Computed values

According to PBEsol, H grain boundary diffusion along the Σ9 (221)[1-10] symmetric tilt boundary in fcc Ir (remark: the same calculation in r2SCAN missed its lab check) has a segregation energy from its most stable site in bulk Ir (negative if bound) of -0.82 eV.